DFT results

- amorphous-phase InGaZnO4, O atom (bonded to 1 In and 3 Zn; 2.74 Å from the defect) at interstitial H (charge -1; as a hydroxyl; nearest metals Zn at 2.4 Å, Zn at 2.4 Å, Zn at 2.5 Å, In at 2.7 Å and Ga at 2.8 Å): LAK on r2SCAN geometries (remark: such values missed their lab check; a learned potential made the glass; metals trap two of the electrons, and in HSE06 such forms are almost never as stable as charge +1; includes a lasting rearrangement of the glass) C_Q (e²qQ/h) of ¹⁷O 2.17 MHz
- amorphous mixed oxide of indium, gallium and zinc in the atomic proportions 4:2:3, O atom (bonded to 2 In and 1 Ga at 1.86 to 2.18 Å), quenched, defect-free, sample ID 5: DFT-r2SCAN (remark: such values missed their lab check; a learned potential made the glass; the sign means little, as η is near 1) C_Q (e²qQ/h) of ¹⁷O 2.31 MHz, η_Q 0.94
- a-InGaO (In:Ga = 3:1), O atom (bonded to 3 In and 1 Ga; 3.78 Å from the defect) at an O vacancy holding two H (charge +2; as one H on metal and a hydroxyl; the missing O was bonded to 3 In; nearest metals In at 1.8 Å, In at 2.2 Å, In at 2.3 Å, In at 3.7 Å and In at 3.7 Å): DFT-r2SCAN (remark: such values missed their lab check; a learned potential made the glass) C_Q (e²qQ/h) of ¹⁷O 2.49 MHz, η_Q 0.20
- amorphous mixed oxide of indium, gallium and zinc in the atomic proportions 1:1:2, O atom (bonded to 3 In and 1 Zn; to 2 In and 2 Zn without the defect; 2.97 Å from the defect) at an O vacancy (charge 0; the missing O was bonded to 1 In, 1 Ga and 2 Zn; nearest metals Ga at 1.7 Å, Zn at 1.7 Å, In at 1.8 Å, Zn at 2.3 Å and In at 3.4 Å): LAK on r2SCAN geometries (remark: such values missed their lab check; a learned potential made the glass) C_Q (e²qQ/h) of ¹⁷O 2.29 MHz
- amorphous mixed oxide of indium, gallium and zinc in the atomic proportions 1:3:2, O atom (bonded to 2 In and 1 Ga; 3.19 Å from the defect) at an O vacancy (charge 0; the missing O was bonded to 1 In, 1 Ga and 1 Zn; nearest metals Zn at 1.5 Å, Ga at 1.6 Å, In at 2.5 Å, Ga at 3.1 Å and Ga at 3.1 Å): DFT-r2SCAN (remark: such values missed their lab check; a learned potential made the glass) C_Q (e²qQ/h) of ¹⁷O 5.01 MHz, η_Q 0.58
- amorphous mixed oxide of indium, gallium and zinc in the atomic proportions 1:3:6, O atom (bonded to 1 In and 3 Zn; 3.49 Å from the defect) at an O vacancy (charge 0; the missing O was bonded to 2 Ga and 2 Zn; nearest metals Ga at 1.4 Å, Ga at 1.6 Å, Zn at 2.1 Å, Zn at 2.5 Å and Zn at 3.3 Å): LAK on r2SCAN geometries (remark: such values missed their lab check; a learned potential made the glass) C_Q (e²qQ/h) of ¹⁷O 2.19 MHz
- amorphous mixed oxide of indium, gallium and zinc in the atomic proportions 2:1:1, O atom (bonded to 2 In, 1 Ga and 1 Zn at 1.86 to 2.50 Å), quenched, defect-free, sample ID 7: r2SCAN with semicore states (remark: such values missed their lab check; a learned potential made the glass; the sign means little, as η is near 1) C_Q (e²qQ/h) of ¹⁷O -3.31 MHz
- amorphous mixed oxide of indium, gallium and zinc in the atomic proportions 1:2:1, O atom (bonded to 1 In, 2 Ga and 1 Zn; 3.13 Å from the defect) at an O vacancy (charge 0; the missing O was bonded to 1 In, 2 Ga and 1 Zn; nearest metals Ga at 1.6 Å, In at 1.7 Å, Ga at 2.5 Å, Zn at 2.6 Å and In at 3.8 Å): HSE06 on r2SCAN geometries (remark: such values missed their lab check; a learned potential made the glass) C_Q (e²qQ/h) of ¹⁷O 2.04 MHz
- amorphous mixed oxide of indium, gallium and zinc in the atomic proportions 3:2:1, O atom (bonded to 1 In and 2 Ga; 2.59 Å from the defect) at an O vacancy holding one H (charge -1; as H on metal; the missing O was bonded to 3 In and 1 Ga; nearest metals Ga at 2.0 Å, In at 2.3 Å, In at 2.3 Å, In at 2.8 Å and Zn at 3.5 Å): LAK on r2SCAN geometries (remark: such values missed their lab check; a learned potential made the glass; it may ionize in a larger cell; metals trap two of the electrons, and in HSE06 such forms are almost never as stable as charge +1; includes a lasting rearrangement of the glass; the sign means little, as η is near 1) C_Q (e²qQ/h) of ¹⁷O -4.29 MHz
- amorphous-phase In2O3, O atom (bonded to 3 In at 2.08 to 2.14 Å), quenched, defect-free, sample ID 2: LAK on r2SCAN geometries (remark: such values missed their lab check; a learned potential made the glass) C_Q (e²qQ/h) of ¹⁷O 5.13 MHz
- amorphous mixed oxide of indium, gallium and zinc in the atomic proportions 5:1:3, O atom (bonded to 1 Ga and 2 Zn; 2.59 Å from the defect) at interstitial H (charge -1; as H on metal; nearest metals Zn at 1.7 Å, In at 1.8 Å, Zn at 2.6 Å, Zn at 3.1 Å and Ga at 3.2 Å): DFT-r2SCAN (remark: such values missed their lab check; a learned potential made the glass; usually not the lowest form at this charge) C_Q (e²qQ/h) of ¹⁷O 3.68 MHz, η_Q 0.42
- amorphous-phase Ga2O3, O atom (bonded to 3 Ga at 1.85 to 1.94 Å) (the higher in coupling of 2 such), quenched, defect-free, sample ID 1: HSE06 on r2SCAN geometries (remark: such values missed their lab check; a learned potential made the glass) C_Q (e²qQ/h) of ¹⁷O 4.81 MHz
- a-InGaO (In:Ga = 1:1), O atom (bonded to 4 In at 2.16 to 2.25 Å), quenched, defect-free, sample ID 3: LAK on r2SCAN geometries (remark: such values missed their lab check; a learned potential made the glass) C_Q (e²qQ/h) of ¹⁷O 3.50 MHz
- amorphous mixed oxide of indium, gallium and zinc in the atomic proportions 5:1:6, O atom (bonded to 1 In, 1 Ga and 2 Zn at 1.83 to 2.25 Å), quenched, defect-free, sample ID 2: DFT-r2SCAN (remark: such values missed their lab check; a learned potential made the glass) C_Q (e²qQ/h) of ¹⁷O 4.52 MHz, η_Q 0.41
- amorphous mixed oxide of indium, gallium and zinc in the atomic proportions 1:1:4, O atom (bonded to 1 In, 1 Ga and 2 Zn at 1.87 to 2.19 Å), quenched, defect-free, sample ID 4: HSE06 on r2SCAN geometries (remark: such values missed their lab check; a learned potential made the glass) C_Q (e²qQ/h) of ¹⁷O -1.85 MHz
- amorphous mixed oxide of indium, gallium and zinc in the atomic proportions 3:1:2, O atom (bonded to 2 In and 1 Zn; to 2 In and 2 Zn without the defect; 3.08 Å from the defect) at an O vacancy (charge +2; the missing O was bonded to 2 In and 1 Ga; nearest metals In at 2.2 Å, In at 2.5 Å, Ga at 3.0 Å, Ga at 3.1 Å and In at 3.3 Å): HSE06 on r2SCAN geometries (remark: such values missed their lab check; a learned potential made the glass; includes a lasting rearrangement of the glass; the sign means little, as η is near 1) C_Q (e²qQ/h) of ¹⁷O -4.40 MHz
- amorphous mixed oxide of indium, gallium and zinc in the atomic proportions 2:1:2, O atom (bonded to 1 In, 1 Ga and 1 Zn at 1.91 to 2.07 Å), quenched, defect-free, sample ID 1: r2SCAN with semicore states (remark: such values missed their lab check; a learned potential made the glass) C_Q (e²qQ/h) of ¹⁷O 5.49 MHz
- a-GaZnO (Ga:Zn = 5:1), O atom (bonded to 1 Ga and 3 Zn; 2.62 Å from the defect) at an O vacancy (charge +2; the missing O was bonded to 2 Ga and 2 Zn; nearest metals Ga at 2.2 Å, Ga at 2.4 Å, Zn at 2.5 Å, Zn at 2.7 Å and Ga at 3.0 Å): DFT-r2SCAN (remark: such values missed their lab check; a learned potential made the glass; includes a lasting rearrangement of the glass) C_Q (e²qQ/h) of ¹⁷O 2.40 MHz, η_Q 0.58
- amorphous mixed oxide of indium, gallium and zinc in the atomic proportions 3:1:1, O atom (bonded to 2 In, 1 Ga and 1 Zn; 3.07 Å from the defect) at an O vacancy (charge +2; the missing O was bonded to 3 In; nearest metals In at 2.2 Å, In at 2.2 Å, In at 2.7 Å, In at 3.4 Å and In at 3.6 Å): DFT-r2SCAN (remark: such values missed their lab check; a learned potential made the glass; includes a lasting rearrangement of the glass) C_Q (e²qQ/h) of ¹⁷O -3.12 MHz, η_Q 0.89
- amorphous mixed oxide of indium, gallium and zinc in the atomic proportions 2:2:1, O atom (bonded to 1 In and 2 Ga at 1.83 to 2.16 Å), quenched, defect-free, sample ID 8: LAK on r2SCAN geometries (remark: such values missed their lab check; a learned potential made the glass) C_Q (e²qQ/h) of ¹⁷O 4.91 MHz